Calculated properties

PBE0-D3(BJ)//ωB97X-D3(BJ) run on WSCl2 → WSCl + Cl (gas phase) (remark: not checked against measurements; a ground state's spin is unsure) finished: ΔE_diss(0 K) = 4.53 eV
CCSD(T)//ωB97X-D3(BJ) run on the gas-phase dissociation RuBr4 → RuBr3 + Br (remark: not checked against measurements) finished: ΔE_diss(0 K) = 2.03 eV